## wurtz-stannite Cu2FeS4Si, (010) face, Cu2S2-terminated, with SiS beneath, from the bulk band edges
hybrid DFT (HSE06) results
conduction band minimum below the vacuum level: 3.39 eV

## O10UV3 (P-1), (100) face, terminated by 2 O, with O beneath, from the bulk band edges
hybrid DFT (HSE06) results
conduction band minimum below the vacuum level: 5.00 eV

## AuBiK2 (Cmcm), (110) face, K-terminated, with Bi beneath, from the bulk band edges
r²SCAN+rVV10 results
conduction band minimum below the vacuum level: 1.67 eV

## marcasite-type RuSb2, (110) face, Sb-terminated, with Sb and 2 Ru beneath, from the bulk band edges
DFT (r2SCAN) results
conduction band minimum below the vacuum level: 4.46 eV